Ge2SiN4 (Cc), In substituting for Ge (site 1 of 2), 1 in 8 by PBEsol (remark: doubtful: it includes the strain energy of another functional's geometry) => substitutional energy 1.9 eV
InGaSeTe (R3m), iodine at the tellurium position, 1 in every 7 substituted by PBE+D3 (remark: doubtful: it includes the strain energy of another functional's geometry) => substitutional energy 0.7 eV
SrPt2 (Fd-3m), Pd substituting for Pt, 1 in 16 by PET-OMat-S (machine-learned potential) => substitutional energy 0.3 eV
HgZn₅S₃Se₃ (P3m1), aluminum at the zinc position (site 1 of 5), 1 in every 15 substituted by PBEsol => substitutional energy 0.7 eV
GeBiSb₃Se₇ (P3m1), titanium at the antimony position (site 2 of 3), 1 in every 12 substituted by LDA (remark: doubtful: it includes the strain energy of another functional's geometry) => substitutional energy -1.6 eV
rutile germanium oxide (P4₂/mnm), nitrogen at the oxygen position, 1 in every 16 substituted by BLYP (remark: doubtful: it includes the strain energy of another functional's geometry) => substitutional energy 4.4 eV
NbW₂S₄Se₂ (Cm), iodine at the sulfur position (site 3 of 4), 1 in every 12 substituted by PBE+D3(BJ) => substitutional energy 1.1 eV
Ba2LaCu3O6 (P4/mmm), K substituting for Ba, 1 in 4 by vdW-DF2 => substitutional energy 3.4 eV
WMo3Se8 (Pmm2), Bi substituting for Mo (site 2 of 3), 1 in 6 by LDA (remark: doubtful: it includes the strain energy of another functional's geometry) => substitutional energy 5.5 eV
Ni12Al2BiSb (Fmm2), Ga substituting for Al, 1 in 4 by r2SCAN => substitutional energy 0.5 eV
NbWS₃Te (P3m1), arsenic at the sulfur position (site 1 of 3), 1 in every 12 substituted by PBE+D3(BJ) => substitutional energy 1.9 eV
KHg₂ (Imma), lanthanum at the potassium position, 1 in every 8 substituted by r2SCAN => substitutional energy -0.1 eV
MnNiTi2O6 (R3), Cu substituting for Ni, 1 in 4 by r2SCAN => substitutional energy 1.3 eV
Na₃AgIn₂ (Fd3̄m), gold at the silver position, 1 in every 4 substituted by PBEsol => substitutional energy -0.6 eV
Mg₅Ge (R32), cadmium at the magnesium position (next to 3 Ge and 9 Mg), 1 in every 20 substituted by PBE (remark: doubtful) => substitutional energy -0.2 eV
Bi₂Sb₂As₂Se₂Te₇, iodine at the selenium position (6-fold site) in a sheet, 1 in every 4 substituted by PBE => substitutional energy 0.2 eV
Ge₃Si₅ (P3m1), aluminum at the germanium position (site 3 of 3), 1 in every 12 substituted by SevenNet-0 (machine-learned potential) => substitutional energy 0.3 eV
MgZnO₂ (P3m1), nitrogen at the oxygen position (next to 3 Mg and 1 Zn), 1 in every 18 substituted by WC (remark: doubtful: it includes the strain energy of another functional's geometry) => substitutional energy 5.5 eV
CuAu-ordered AlGaN₂, carbon at the nitrogen position, 1 in every 16 substituted by PET-OMat-S (machine-learned potential) => substitutional energy 3.8 eV
TaWS4 (P-6m2), Nb substituting for Ta, 1 in 4 by rev-vdW-DF2 => substitutional energy -0.1 eV
Si₃Ge₃N₈ (Cc), selenium at the nitrogen position (site 4 of 8), 1 in every 16 substituted by MACE-MPA-0+D3(BJ) (machine-learned potential) => substitutional energy 4.1 eV
Sc3InN4 (P4/mmm), C substituting for N (next to 1 In and 5 Sc), 1 in 16 by LDA (remark: doubtful: it includes the strain energy of another functional's geometry) => substitutional energy 4.8 eV
LiFeP (P4/nmm), Cl substituting for P, 1 in 8 by PBEsol => substitutional energy 1.5 eV
Ga6P5As (P3m1), Ge substituting for P (site 1 of 5), 1 in 15 by PBEsol+D3(BJ) (remark: doubtful: it includes the strain energy of another functional's geometry) => substitutional energy 1.5 eV
digallium pentatelluride (I4/m), tin at the gallium position, 1 in every 8 substituted by PBE+D3(BJ) (remark: doubtful: it includes the strain energy of another functional's geometry) => substitutional energy 0.8 eV
2H-aluminium nitride, oxygen at the nitrogen position, +2.4% biaxial strain in the (0001) plane, 1/24 doping by PBE (remark: doubtful: it includes the strain energy of another functional's geometry) => substitutional energy 0.1 eV
TaWSe4 (P-6m2), As substituting for Se (next to 3 W), 1 in 16 by vdW-DF2 (remark: doubtful: it includes the strain energy of another functional's geometry) => substitutional energy 1.5 eV
Mo3CrN4 (P-3m1), In substituting for Cr, 1 in 4 by r2SCAN (remark: doubtful) => substitutional energy 2.1 eV
ScAl3N4 (Pmm2), Pb substituting for Al (site 2 of 2), 1 in 12 by r2SCAN (remark: doubtful: it includes the strain energy of another functional's geometry) => substitutional energy 6.3 eV
CdZn₂Te₃ (P3m1), copper at the zinc position (site 1 of 2), 1 in every 8 substituted by PBEsol+D3 (remark: doubtful: it includes the strain energy of another functional's geometry) => substitutional energy 1.1 eV
body-centered tetragonal indium metal, substitutional lead dopant, 1 in every 27 substituted by r2SCAN => substitutional energy 0.0 eV
PbCdTe₂ (R3̄m), antimony at the tellurium position, 1 in every 14 substituted by PET-OMat-S (machine-learned potential) => substitutional energy 1.1 eV